Simulation summary

orthorhombic Cu₂HgSnSe₄ (Fmm2) by DFT-HSE06 => calculated band gap Eg 0.31 eV [expt.: Cu2HgSnSe4 (stannite, I-42m): band gap 0.17 eV (300 K, direct)]
SnSi5 (P2/c), on the lattice of GeSi5 by DFT-r2SCAN => calculated band gap Eg 0.27 eV
trigonal Al₃As₂Sb (P31m), constrained to the Ga₃As₂Sb lattice by DFT-HSE06 => calculated minimum direct band gap 1.591 eV
SrScS2 (R-3m), on the lattice of CaScS2 by PET-OMAD-S (machine-learned potential) => compression modulus 109 GPa